{"formula": "theta-Al₂O₃", "case": "Vac_Al⁰ (6-fold site), 30 atoms/cell", "xc": "PBEsol", "mean outward shift of the defect site's first shell of neighbours [Å]": 0.205, "largest shift of a host atom [Å]": 0.362}
{"formula": "TaMoTe₄", "sg": "P6̄m2, hexagonal", "case": "Mo_Te⁰ (next to 3 Mo), 24 atoms/cell", "xc": "rev-vdW-DF2", "mean outward shift of the defect site's first shell of neighbours [Å]": -0.165, "largest shift of a host atom [Å]": 0.171}
{"formula": "GeSb₂Te₄", "sg": "R3m, rhombohedral", "case": "Vac_Ge⁰, 28 atoms/cell", "xc": "rev-vdW-DF2", "mean outward shift of the defect site's first shell of neighbours [Å]": -0.030, "largest shift of a host atom [Å]": 0.203}
{"formula": "Na₃AgIn₂", "sg": "Fd3̄m, cubic", "case": "In_Na⁰, 24 atoms/cell", "xc": "r2SCAN", "mean outward shift of the defect site's first shell of neighbours [Å]": -0.057, "largest shift of a host atom [Å]": 0.109}
{"formula": "GeSi₂N₄", "sg": "Cc, monoclinic", "case": "Ge_Si⁰ (site 1 of 2), 28 atoms/cell", "xc": "PBE", "mean outward shift of the defect site's first shell of neighbours [Å]": 0.095, "largest shift of a host atom [Å]": 0.101}
{"formula": "α-Li₃N", "case": "Vac_N⁰, 32 atoms/cell", "xc": "PBEsol", "mean outward shift of the defect site's first shell of neighbours [Å]": 0.170, "largest shift of a host atom [Å]": 1.023}
{"formula": "TaPbS₂", "sg": "P6₃/mmc, hexagonal", "case": "Ta_Pb⁰, 32 atoms/cell", "xc": "PBEsol", "mean outward shift of the defect site's first shell of neighbours [Å]": -0.338, "largest shift of a host atom [Å]": 0.338}
{"formula": "Ga₄As₃P", "sg": "Cm, monoclinic", "case": "P_As⁰ (site 3 of 3), 32 atoms/cell", "xc": "PBEsol", "mean outward shift of the defect site's first shell of neighbours [Å]": -0.059, "largest shift of a host atom [Å]": 0.077}